Compound & Symmetry & System & Method & Result \\
\hline
CaBiO$_{2}$I & I4mm, tetragonal & at the lattice parameters of PbBiO$_{2}$I & hybrid DFT (HSE06) & average nearest-neighbour interatomic distance 2.514 Å; mean distance between the calcium site and the 4 closest atoms 2.327 Å \\
V$_{2}$Fe & C2/c, monoclinic & at the lattice parameters of Mn$_{2}$Fe & DFT (PBEsol) & average nearest-neighbour interatomic distance 2.203 Å; mean distance between the vanadium site and the 12 closest atoms 2.453 Å \\
Mg2AgAl & P63/mmc & on the lattice of Mg2PdAl & DFT (r2SCAN) & average nearest-neighbour interatomic distance 2.702 Å; mean distance between the silver site and the 11 closest atoms 2.805 Å \\
AgMn$_{2}$InTe$_{4}$ & I$\bar{4}$2m, tetragonal & (001)-plane biaxial strain: +1.5%, cell clamped out of plane & hybrid DFT (HSE06) & average nearest-neighbour interatomic distance 2.802 Å; distance from indium to the closest atom in its first coordination shell 2.825 Å; longest In–neighbour distance in the first coordination sphere 2.825 Å \\
Hf$_{2}$O & P$\bar{3}$m1, trigonal & at the lattice parameters of Ti$_{2}$O & DFT (r2SCAN) & average nearest-neighbour interatomic distance 2.142 Å; mean distance between the hafnium site and the 3 closest atoms 2.142 Å \\
Zn5S3Te2 & C2 & +3% uniaxial strain along [010], other dimensions held & hybrid DFT (HSE06) & average nearest-neighbour interatomic distance 2.439 Å; distance from zinc to the closest atom in its first coordination shell 2.387 Å; longest Zn–neighbour distance in the first coordination sphere 2.662 Å \\
Ag$_{2}$Sb & Fm$\bar{3}$m, cubic & at the lattice parameters of Rh$_{2}$Sb & DFT (r2SCAN) & average nearest-neighbour interatomic distance 2.596 Å; mean distance between the silver site and the 4 closest atoms 2.596 Å \\
Zr2MgIn & Pmmm & on the lattice of Zr2ZnIn & DFT (r2SCAN) & average nearest-neighbour interatomic distance 3.025 Å; mean distance between the magnesium site and the 12 closest atoms 3.058 Å \\